DFT results

compound	symmetry	system	functional	remark	result
Ge7Si5C2	R3m	Sn substituting for Ge (site 7 of 7), 1 in 21	r2SCAN meta-GGA	-	substitution energy 1.0 eV
silicon	P2₁/m	neutral vacancy (site 3 of 9), supercell size: 36 atoms, reference: pure elements	DFT (PBEsol)	doubtful: the cell, or its vacuum, may be too small for this result	formation energy 2.8 eV
C2 Mo1 V1	-	(101̄0) slab, approximately 10 Å thick, with Ge on the outermost C sites	HSE06 hybrid DFT	-	density of states within about 0.2 eV of the Fermi level 0.524 states/eV per atom
Fe6 Ni1 Pd1 Pt2	P4mm	-	r2SCAN meta-GGA	-	volume 13 Å³ per atom
Ni8 Ta5	R3̄m	(101̄1) face, film thickness 8.1 Å	DFT (PBEsol)	-	work function 4.6 eV
Au1 In1 Pt1 Sr1	R3m	neutral antisite Pt on the In sublattice, 32-site supercell	r2SCAN meta-GGA	-	mean outward shift of the defect site's first shell of neighbours -0.037 Å; largest shift of a host atom 0.145 Å
ZrPtIn	F-43m	-	DFT (PBEsol)	-	volume 21 Å³ per atom
As2 Au1 Pd1 Sr1	-	(100) slab, thickness: approx. 9 Å, indexing: ordered cell, substitution: Cu for outermost Au	HSE06 hybrid DFT	-	density of states within about 0.2 eV of the Fermi level 0.289 states/eV per atom
Ge4 S2 Se1 Te1	R3m	(112̄0) face, film thickness 7.8 Å	r2SCAN meta-GGA	-	calculated smallest direct gap 1.320 eV
C2 S1 Sc4 Te1	Amm2	-	DFT (PBEsol)	-	density of states within about 0.4 eV of the Fermi level 0.238 states/eV per atom
Al1 As1 Ga1 Sb1	P1	neutral As monovacancy (site 2 of 3), 36-site supercell	r2SCAN meta-GGA	-	mean outward shift of the defect site's first shell of neighbours -0.154 Å; largest shift of a host atom 1.030 Å
LaGa2Si2	P-3m1	-	mBEEF	-	density of states within about 0.2 eV of the Fermi level 0.361 states/eV per atom
Pb2Ge5Se5Te2	Imm2	-	PET-MAD-S 1.6 (machine-learned potential)	-	highest zone-centre vibration of the computed cell 202.2 cm⁻¹
Au4 Ga3 La2 Sb1	P4̄m2	substitutional Sn on the Sb site, substitution level 1/4	HSE12	-	density of states within about 0.4 eV of the Fermi level 0.379 states/eV per atom
delafossite copper indium oxide	R3̄m	substitutional Bi on the Cu site, substitution level 1/7	HSE06 hybrid DFT	-	calculated widest gap near the Fermi level 0.482 eV; calculated gap between filled and empty levels 0.430 eV; net spin moment of the cell 1.999 μB; largest spin moment on one atom 0.566 μB
Cu2ZnSnS4	I-4	I substituting for S, 1 in 16	r2SCAN meta-GGA	-	calculated gap between filled and empty levels 0.000 eV